At the r²SCAN+rVV10 level, WSn2S6 (C2/m) (+2% uniaxial strain along [010], other dimensions held) shows a calculated energy gap of 0.00 eV.